Simulation summary

* dried non-crystalline SiO2 with strained, surface-exposed Si and free OH at an areal density of 1.4 nm⁻², C atom (in C11H13Hf; bonded to H, 2 C and Hf; one of 10 alike) of reacted HfCp2Me2 (split into C11H13Hf (on O) and CH3 (on Si)), surface concentration Γ = 0.69 nm⁻²: HSE06 ΔSCF on r²SCAN+rVV10 geometries (remark: its lab check passed, but had no case like this; one small patch, and a learned potential made the glass; the surface is metastable, as it has a lower form; other products may be lower) C 1s binding energy (referenced to the vacuum level of the adsorbate-free surface, calibrated to one measured line) 290.32 eV